{"compound": "tetragonal Cs2CdI2Cl2", "space_group": "I4/mmm, tetragonal", "method": "r²SCAN", "magnetic moment per atom [μ_B/atom]": 0.00}
{"compound": "orthorhombic K4CuO2I2", "space_group": "Ibam, orthorhombic", "method": "r²SCAN", "magnetic moment per atom [μ_B/atom]": 0.00}
{"compound": "tetragonal Cs2CaH2Cl2", "space_group": "I4/mmm, tetragonal", "method": "HSE", "computed smallest direct band-gap energy E_g,dir [eV]": 5.19, "volumetric mass density [g/cm^3]": 3.09, "E_compound − E_competing phases [meV atom⁻¹]": 74}
{"compound": "rhombohedral TlIrS2", "space_group": "R-3m, rhombohedral", "method": "r2SCAN+rVV10", "V/N [Å3/atom]": 20.2}
{"compound": "Cs4RbGdTe4", "space_group": "I222", "method": "GGA-PBE", "computed band gap [eV]": 1.34}
{"compound": "monoclinic CuFeO(AsO4)", "space_group": "C2/c, monoclinic", "method": "r2SCAN+U", "formation energy per atom [eV atom⁻¹]": -1.34}
{"compound": "triclinic NSOF5", "space_group": "P-1, triclinic", "method": "r2SCAN+D4", "volumetric mass density [g/cm^3]": 2.29}
{"compound": "rhombohedral RbInO2", "space_group": "R-3m, rhombohedral", "method": "r2SCAN+rVV10", "formation energy per atom [eV atom⁻¹]": -1.81}
{"compound": "hexagonal K2S2", "space_group": "P-62m, hexagonal", "method": "HSE", "computed smallest direct band-gap energy E_g,dir [eV]": 2.95}
{"compound": "Li5FeN3", "space_group": "C2/m", "method": "r²SCAN", "formation energy per atom [eV atom⁻¹]": -0.52}
{"compound": "orthorhombic Cu2PtCl6", "space_group": "Pnnm, orthorhombic", "method": "HSE", "computed band gap [eV]": 1.82}
{"compound": "orthorhombic Cs4CoS2I2", "space_group": "Immm, orthorhombic", "method": "r2SCAN+rVV10", "largest site-resolved magnetic moment [Bohr magnetons]": 2.07, "J_s [T]": 0.00, "energy by which FM order is favored over the best competing order [meV per magnetic atom]": -114}
{"compound": "CuVF4", "space_group": "I41md", "method": "r2SCAN+rVV10", "volumetric mass density [g/cm^3]": 4.52, "E_compound − E_competing phases [meV atom⁻¹]": 110, "cohesive energy of the solid [eV atom⁻¹]": 4.66, "density of states at the Fermi level [per eV per atom]": 0.49}
{"compound": "monoclinic Ba4Cu3MoO12", "space_group": "C2/m, monoclinic", "method": "r²SCAN", "computed smallest direct band-gap energy E_g,dir [eV]": 0.72}
{"compound": "rhombohedral Sm2Rh3Ga", "space_group": "R-3m, rhombohedral", "method": "r²SCAN", "remark": "4f moments left out", "magnetic moment per atom [μ_B/atom]": 0.00}
{"compound": "hexagonal SrHgCdF6", "space_group": "P-6, hexagonal", "method": "the RPA on the volume (on PBEsol's orbitals)", "RPA atomic volume [Å3/atom]": 12.94}